First-principles data

formula & space group & case & expt. & method & remark & result \\
\hline
TiTaCN & R3m & neutral Ti vacancy, 28-atom cell & - & GGA-PBEsol & - & mean density of states in a window of roughly ±0.4 eV centred on E$_{F}$ 0.265 states/eV per atom \\
RuNiGeSi & P2$_{1}$, No. 4 & - & - & vdW-DF & doubtful: it includes the strain energy of another functional's geometry & ΔH$_{f}$ -0.2 eV per atom \\
IrNiSi$_{2}$ & Pmm2, No. 25 & (110) face, 6.7-Å-thick slab & - & DFT-LDA & doubtful: it includes the strain energy of another functional's geometry & surface energy σ 1.7 J m-2 \\
Sc3Cu2AuSi3 & Amm2 & - & - & GGA-PBEsol & - & calculated density 6.409 g/cc; average nearest-neighbor distance 2.535 angstrom; unit-cell parameter a 3.929 angstrom; b lattice parameter 11.03 angstrom; c-axis lattice parameter 6.495 angstrom; Cu–neighbour distance averaged over the 12 closest atoms 2.789 angstrom \\
HfZrNbS$_{6}$ & Cm, No. 8 & $\mathrm{P_{S}}$ (next to 1 Nb and 2 Zr), doped with 16.7% phosphorus & - & r²SCAN & - & mean density of states in a window of roughly ±0.4 eV centred on E$_{F}$ 0.133 states/eV per atom \\
Hg$_{4}$ZnSe$_{5}$ & R3m, No. 160 & - & - & Stillinger-Weber (force field) & - & incompressibility 55 GPa \\
Bi$_{2}$Te$_{3}$ & R-3m, No. 166 & freestanding sheet, 1L & Bi2Te3 (R-3m): ionisation energy = 5.3 eV (photoemission threshold) & vdW-DF-cx & - & E$_{vac}$ − E$_{VBM}$ 5.5 eV \\
NiAg$_{3}$Al$_{6}$ & P-3m1, No. 164 & - & - & GGA-PBE & - & ΔH$_{f}$ -0.1 eV per atom \\
Li$_{6}$Cl$_{5}$Br & P2/m, No. 10 & $\mathrm{V_{Li}}^{0}$ (site 4 of 4), 24-atom host supercell & - & GGA-PBEsol & - & calculated widest band gap in the vicinity of the Fermi level 5.945 eV; calculated highest occupied to lowest unoccupied eigenvalue gap 0.000 eV \\
FePd & P6$_{3}$/mmc, No. 194 & (10-10) face, 9.2-Å-thick slab & - & GGA-PBEsol & - & workfunction 4.9 eV \\
C40 NbSi$_{2}$ & P6$_{4}$22, No. 181 & - & formation enthalpy = -138 kJ/mol (298 K) & DFT-LDA & doubtful: it includes the strain energy of another functional's geometry & ΔH$_{f}$ -0.6 eV per atom \\
Li$_{2}$AsPSe$_{4}$ & P1, No. 1 & - & - & B3PW91 & doubtful: it includes the strain energy of another functional's geometry & LiAsSe$_{2}$–LiPSe$_{2}$ mixing energy (Cc endmembers as reference) -0.132 meV per atom \\